Computed values

Formula & System & Method & Remark & Lowest-energy charge state when the Fermi level lies at the valence band edge of bixbyite In$_2$O$_3$ [e] & Most stable charge state for E$_F$ at the bixbyite In$_2$O$_3$ CBM [e] \\
\hline
vacant O site near the interface of amorphous Al$_2$O$_3$ on bixbyite-phase In$_2$O$_3$(001) & 7.3 Å deep in bixbyite-phase In$_2$O$_3$, relative to interface 1 & HISS & one site in one model; shallow levels aren't counted & 2 & 0.00 \\